Calculated properties

According to harmonic transition-state theory on optB88-vdW//rev-vdW-DF2, the reaction (CH3)2NNH2* → N(CH3)2* + NH2* on Ru(0001) precovered with 1.3 hfac per nm² (1.59 nm² cell, hfac: hexafluoroacetylacetonate) (remark: the same calculation in rev-vdW-DF2 missed its lab check on clean surfaces' barriers; may be too fast, as any rise to the separated fragments isn't counted) has a 200 °C forward rate constant, log10(k/s⁻¹) of 9.2, a 300 °C forward rate constant, log10(k/s⁻¹) of 9.9 and a 400 °C forward rate constant, log10(k/s⁻¹) of 10.5. At the HSE06 on r2SCAN geometries level, an O atom (bonded to 1 Ga and 2 Zn; 3.50 Å from the defect) at an O vacancy (charge +2; the missing O was bonded to 1 Ga and 3 Zn; nearest metals Zn at 2.0 Å, Zn at 2.5 Å, Zn at 2.8 Å, Zn at 2.8 Å and Ga at 3.0 Å) in a-InGaZnO (In:Ga:Zn = 1:3:6) (remark: such values missed their lab check; a learned potential made the glass; includes a lasting rearrangement of the glass) shows a NQCC C_Q for ¹⁷O of 5.97 MHz. According to PBEsol ΔSCF on r2SCAN+rVV10 geometries, a surface In atom (bonded to 4 O, and to 2 F of the adsorbate; 1.0 Å below the adsorbate-free surface's top heavy atom) beside reacted WF6 (split into F5W (on In and O) and F (on In)) on clean bixbyite In2O3(111) surface (coverage = 0.56/nm2) (remark: its lab check passed, but had no case like this; its calibration, in a metal, may not carry over; other products may be lower) has an In 3d5/2 binding energy (referenced to the vacuum level of the adsorbate-free surface, calibrated to one measured line) of 449.70 eV. According to DFT (r2SCAN), the P-4m2 phase of Si3Ge with gallium substituted for 0.521% of its silicon atoms (1.9×10²⁰ dopants per cm³) (chemically ordered alloy, neutral supercell dopants, site coordinated by 2 Si + 2 Ge, host r2SCAN lattice constants, mm2 site symmetry, SOC neglected) (remark: not checked against measurements; another form is close in energy, and other methods may prefer it) has a ΔE_VBM (doped minus undoped, host cores aligned) of 0.046 eV, a Bloch spectral weight of the VB edge of 93 %, a Ga character at the top of the valence band of 1.9 %, a conduction-band shift ΔEc relative to the undoped crystal, aligned at the host cores of 0.015 eV, a remaining spectral weight at the bottom of the conduction band of 100 % and a fraction of the conduction band edge state on gallium of 0.3 %. According to r2SCAN+rVV10//rev-vdW-DF2, the reaction Al(iPr-amd)I* → AlI* + iPr-amd* on Al/Cu-terminated η2-CuAl(001) (axes b < c < a) (iPr-amd: N,N'-diisopropylacetamidinate) (remark: the same calculation in rev-vdW-DF2 missed its lab check) has an activation energy from the adsorbed reactant of 1.31 eV. According to DFT (r2SCAN), interstitial Si in IrO2 in P42/mnm has a net Bader charge of silicon of 3.26 e, a local magnetic moment on Si of 0 Bohr magnetons, a trace of the relaxation volume tensor of 15.3 Å^3 and a shortest Si-O interatomic distance of 1.67 angstrom. According to ωB97X-D3(BJ), gaseous Te(NEt2)(OH) (name: (diethylamido)(hydroxo)tellurium) has a ZPVE of 4.183 eV. According to r2SCAN molecular dynamics, the recoil ejection of F from the surface of H-terminated Si(100)-(2×1) (one H per dimer atom) after addition of 3.4 HF per nm² (outermost F atom with 1 F-Si bond to the surface, recoil along the outward surface normal, 1.18 nm² cell, 0 K) (remark: this method missed its lab check on differences between elements' cohesive energies; may be off, as the trajectory didn't conserve energy well; from the kinematics of one elastic head-on hit from behind, so not a sputtering threshold) has a minimum He projectile energy E_min for the threshold recoil of 10.2 eV, a minimum Ne projectile energy E_min for the threshold recoil of 5.85 eV, a minimum Ar projectile energy E_min for the threshold recoil of 6.69 eV, a minimum Kr projectile energy E_min for the threshold recoil of 9.70 eV, a minimum Xe projectile energy E_min for the threshold recoil of 13.2 eV and a min. e-beam energy for threshold recoil of 48.3 keV. According to r2SCAN on HSE06 geometries, the vacancy-germanium pair (v_N–Ge_Al) in w-AlN (charge -3, spin 1/2, about Cs symmetry, nucleus: N with 3 Al at 1.79 to 1.81 Å, 2.72 Å from the atom with the most spin, mean of 2 alike) has an e²Qq/h (¹⁴N) of 0.28 MHz and an atomic spin population (Voronoi partitioning) of 0.099 electrons. At the DD-PBE0 on HSE06 geometries level, the silicon-silicon pair (Si_Al–Si_Al) in theta-Al2O3 (charge -1, spin 1/2, on the Al site with 4 O at a mean 1.77 Å and the Al site with 6 O at a mean 1.93 Å, about Cs symmetry, nucleus: Al with 4 O at 1.77 to 1.82 Å, 2.72 Å from the atom with the most spin, mean of 2 alike) (remark: this charge is never the stable one) shows a ²⁷Al CQ of -3.07 MHz and an atomic spin population (Voronoi partitioning) of 0.152 electrons. According to rev-vdW-DF2//r2SCAN+rVV10, the reaction GeH3* → GeH2* + H* (decomposition of an adsorbed fragment; the group's H moves to a surface Ge atom that is two bonds from its site, and its Ge atom bonds to a surface Ge atom that is two bonds from its site) at the two atoms of one dimer (Ge-GeH3 and Ge-H) on otherwise clean Ge (001)-2×1 surface with −3.0% in-plane lattice strain (2.41 nm² supercell) (remark: not checked against measurements; a state with two lone dangling bonds may have a lower, spin-polarized form) has an energy of the products relative to the reactants of 0.26 eV. According to DFT (r2SCAN), the nearest metal to an H on metal at interstitial H (charge -1) in amorphous ternary oxide containing indium and zinc in a mole ratio of 1 to 1 (remark: such values missed their lab check, which had only other elements; a learned potential made the glass; some sites aren't minima in HSE06; some sites include a lasting rearrangement of the glass; most sites probably have a lower form) has a mean magnitude of the ¹¹⁵In quadrupolar coupling constant C_Q over 11 sites where that atom is In of 252 MHz, a min. absolute ¹¹⁵In QCC (C_Q, 11 In sites) of 147 MHz, an upper end of the range of ¹¹⁵In C_Q magnitudes at 11 indium sites of 416 MHz, a variability (1 SD) in the magnitude of the ¹¹⁵In QCC (C_Q) across 11 In-occupied sites of 85 MHz, a site-averaged ¹¹⁵In quadrupolar coupling magnitude abs(C_Q) over 5 sites bonded to 4 O and 1 H of 245 MHz and a site-averaged ¹¹⁵In quadrupolar coupling magnitude abs(C_Q) over 5 sites bonded to 5 O and 1 H of 280 MHz. At the optB88-vdW//rev-vdW-DF2 level, (CH3)2NNH2* → CH3N(CH2)NH2* + H* on acac-precovered Rh(111) (1.9 acac/nm²) (1.57 nm² cell, acac: acetylacetonate) (remark: the same calculation in rev-vdW-DF2 missed its lab check on clean surfaces' barriers; the barrier may be too high, as the path starts above the reactants' lowest state) shows an activation energy from the adsorbed reactant of 0.90 eV. According to HISS, near-interface O vacancy in SiO2/Si(001) (0.1 Å into the Si from interface 1, total charge +1, reaction: Si-H-Si → Si-Si + H on a nearby anion) (remark: one path at one site in one model; the products have a lower arrangement; not checked against measurements) has an energy of reaction (final minus initial state) of 0.73 eV. According to ωB97M-V/SMD//B3LYP-D4, the second transition state of Al-As bond breaking during aqueous etching of AlAs with HF (modeled by the Al(OH)2(H2O)-AsH2 cluster) (3 further explicit waters, etchant at 1 mol/L, a path on which the metal first binds the new group; at this point: 2 H transfers) has a WBI(Al–As_leaving) of 0.68, a net atomic charge of the aluminum centre from intrinsic atomic orbitals of 1.42 e and an IAO charge on the leaving As of -0.04 e. At the HSE06 ΔSCF on r2SCAN+rVV10 geometries level, a surface N atom (bonded to 3 Ga; accepting an H bond from N; 1.6 Å below the adsorbate-free surface's top heavy atom) beside reacted Hf(NMe2)4 (turned into C8H25HfN4 (with H from the slab, on F)) on GaN(10-10), with one F on each top Ga and one H on each top N (coverage = 1.01/nm2) (remark: its lab check passed, but had no case like this; other products may be lower) shows a N 1s binding energy (referenced to the vacuum level of the adsorbate-free surface, calibrated to one measured line) of 402.89 eV and a XPS chemical shift of N 1s from the substrate component of -0.98 eV. According to ωB97M-V//r2SCAN+rVV10, the reaction Ga(acnac)2* + F* + Hacnac(g) → Ga(acnac)3* + HF(g) (acnac = 4-iminopent-2-en-2-olate) at a top Ga atom (originally bonded to 5 F) on GaF3(01-12) (5-fold-coordinated site) (2.01 nm² supercell) (remark: not checked against measurements; a state may be metastable) has a reaction energy for uptake of the ligand of 0.42 eV. At the r2SCAN on HSE06 geometries level, the nitrogen-aluminum pair (N_O–Al_Ge) in alpha-quartz GeO2 in P3121 (charge +1, spin 1/2, about C1 symmetry, nucleus: Ge with 4 O at 1.71 to 1.77 Å, 4.21 Å from the atom with the most spin) shows an atomic spin population (Voronoi partitioning) of 0.003 electrons. At the r2SCAN+rVV10 level, layered hexagonal (held flat) GaN with Li on 2.08% of the cation sites and Si on 4.17% of the cation sites (stress-free, one quasi-random Ga45Si2LiN48 cell) shows an effective CN of Ga of 3.5, a mean bond distance of Ga to its bonded neighbours of 1.937 angstrom, an effective CN of Si of 3.8, a mean bond distance of Si to its bonded neighbours of 1.805 angstrom, an effective CN of Li of 3.3 and a mean bond distance of Li to its bonded neighbours of 1.986 angstrom. According to DFT (PBEsol), zinc replacing niobium at the 71-degree mixed (1/2)⟨111⟩ dislocation in Nb in Im-3m (1/2⟨111⟩(110) slip system, dislocation line along ⟨111⟩, one defect every 8.5 Å along the dislocation) has a bulk value of the shortest Zn bond length of 2.82 angstrom and a Löwdin charge of Zn in the bulk of 1.06 e. According to r2SCAN ΔSCF, an O atom (neighbours Zn at 1.94 Å (which has 4 O), Zn at 1.94 Å (4 O), In at 2.14 Å (6 O); 3.61 Å from the defect) at an O vacancy (charge 0; the missing O was bonded to 1 In and 3 Zn; nearest metals In at 1.8 Å, Zn at 1.9 Å, Zn at 2.1 Å, Zn at 2.7 Å and Zn at 3.7 Å) in a-InGaZnO (In:Ga:Zn = 5:1:6) (remark: not checked against measurements; a learned potential made the glass) has a ΔEB(O 1s) with respect to the pristine-film O average of -0.20 eV. According to DD-PBE0 on HSE06 geometries, the hydrogen-yttrium pair (H_i–Y_Zr) in ordered Hf0.5Zr0.5O2 in Pc (polar orthorhombic phase, Hf and Zr in alternate (001) planes, charge -1, spin 1/2, about C1 symmetry, nucleus: O with 2 Hf at 2.13 to 2.28 Å and 2 Zr at 2.14 to 2.21 Å, 2.21 Å from the atom with the most spin) (remark: this charge is never the stable one) has an isotropic ¹⁷O hyperfine constant A_iso of -10.8 MHz, a ¹⁷O dipolar hyperfine coupling T (A∥ = a_iso + 2T) of -6.15 MHz and an atomic spin population (Voronoi partitioning) of 0.053 electrons. According to DFT (r2SCAN), Cu on the Ni site at the Pnma NiSi(010)/Ta-terminated WC-type TaN(0001) coincidence interface (1.42 nm² of interface per solute atom, surface cell ratio 5:19, relative rotation 7.4°, residual TaN strain 3.5% / -3%) (remark: this method missed its lab check; an idealized interface, with no sites tried inside the TaN; the host has moments that may be an artifact; the conductor would break within itself first) has a Rice-Wang change in work of separation per solute atom, solute on the NiSi fracture surface (negative if embrittling) of -0.24 eV and a segregation-induced change in W_sep per unit area (solute staying on the NiSi fracture surface) of -0.03 J/m^2. According to rev-vdW-DF2 on r2SCAN+rVV10 geometries, one H2 molecule in amorphous phase of LaAlO3 (lowest-energy interstitial site of one cell, centre 2.34 Å from the nearest pristine host atom, shortest contact with the host H···O 2.10 Å) (remark: not checked against measurements; a learned potential made the glass) has a ΔE_sol (free gas → dissolved state, negative if exothermic) of 0.03 eV. According to rev-vdW-DF2, the reaction Zr(CH3O)(MeCp)(CH3)* → Zr(MeCp)(CH3)* + CH3O* on Si-terminated ZrSi2(021) (axes c < a < b) (remark: this method puts whole depositions too far uphill) has an energy of reaction with all species adsorbed separately of -0.24 eV. At the DFT (r2SCAN) level, an O vacancy close to the SiO2/Si0.25Ge0.75(001) interface, with unstrained Si0.25Ge0.75 (0.1 Å into the Si0.25Ge0.75 from interface 1, total charge 0, reaction: Si-Si + HF → Si-F + H-Si) (remark: one path at one site in one model; an end point may not be fully relaxed; the path dips below its start; the path dips below its end; only H's modes are counted; not checked against measurements) shows a zero-point energy contribution to the forward reaction barrier for hydrogen (¹H) of -0.145 eV, a zero-point energy of the transition state minus that of the reactant state, with deuterium of -0.103 eV, a zero-point correction to the reverse barrier with hydrogen of -0.092 eV, a change in reverse barrier height due to zero-point energy, D case of -0.065 eV, a zero-point energy correction to the reaction energy, with hydrogen of -0.053 eV and a reaction-energy shift from zero-point motion for ²H of -0.037 eV. According to HSE06 on r2SCAN geometries, interstitially incorporated Zn in amorphous Zr2Al2O7 (total charge +1, EF halfway between the band edges, sample mean over cells with the metal at each cell's lowest-energy site) (remark: not checked against measurements; a learned potential made the glass; charge or spin leaves the guest in some cells) has a solution energy with a gas-phase Zn atom as reference of -0.05 eV. According to rev-vdW-DF2, Hf in place of one Ni atom 5.2 Å below the ferromagnetic Ni(100) surface has a signed vertical distance of Hf above the clean slab's top atoms of -5.13 angstrom, a deviation of the hafnium atom from the regular lattice position of 0.07 angstrom, a shortest Hf–Ni distance of 2.51 angstrom, a Bader effective charge of Hf of 1.38 e, a change in slab magnetic moment of -3.8 Bohr magnetons and a max. host atom displacement of 0.15 angstrom. At the DFT (r2SCAN) level, one added atom of osmium in MoC in P-6m2 (occupying a Mo site after displacing its Mo atom) shows a net Bader charge of osmium of 0.42 e, a local magnetic moment on Os of 0 Bohr magnetons, a trace of the relaxation volume tensor of 18.3 Å^3, a shortest Os-C interatomic distance of 2.02 angstrom and a shortest Os-Mo interatomic distance of 2.33 angstrom. According to DFT (r2SCAN), brittle cleavage along a (100) sheet of La solutes occupying Mo lattice sites in Mo in Im-3m (lanthanum sheet concentration 2.52/nm², equivalent to 1 in every 4 primitive planar cells, neutral supercell, split at an interlayer distance of 1.58 Å) (remark: r2SCAN probably overstates the clean faces' magnetism) has an ideal work of separation (rigid, fully separated) of 6.083 J/m^2. At the binary-encounter-Bethe (BEB) theory on G0W0 levels//ωB97X-D3(BJ) level, gaseous BH2(SiH3) (name: (silyl)borane) (remark: not checked against measurements) shows a Maxwellian electron-impact ionization rate coefficient at Te = 2 eV of 1.5e-16 m³/s, a Maxwellian electron-impact ionization rate coefficient at Te = 3 eV of 1.5e-15 m³/s, a Maxwellian electron-impact ionization rate coefficient at Te = 5 eV of 1.1e-14 m³/s and a Maxwellian electron-impact ionization rate coefficient at Te = 10 eV of 5.7e-14 m³/s. According to r2SCAN+rVV10, a free-standing (-111) film of 6 cation layers cut from monoclinic (P21/c) ZrO2 (2×1 cell, bare, doped with 2 Al for Zr and 1 O vacancy per 89 Å² cell, dopants in the middle layers) (remark: not checked against measurements) has an average effective coordination number of Al of 4.85, an average bond length around aluminum of 1.893 angstrom, a mean QTAIM charge of Al of 2.50 e, a minimum Al–Al separation of 2.89 angstrom, a separation of the closest Al–V_O pair of 2.28 angstrom and an average change in the vectors between bonded atoms far from any dopant of 0.04 angstrom.